Simulation summary

crystal; case; functional; remark; mean reaction energy (from zero up to this coverage) [eV]; mean reaction energy (from 0.8 per nm² up to this coverage) [eV]
Si(100)-(2×1), with one Cl on each dimer atom, after replacing 1.7 Cl per nm² by F; reaction Cl(surface) + HF(g) → F(surface) + HCl(g), 1.18 nm² cell; rev-vdW-DF2//r2SCAN+rVV10; r2SCAN+rVV10 missed its lab check on metals; -0.13; -0.13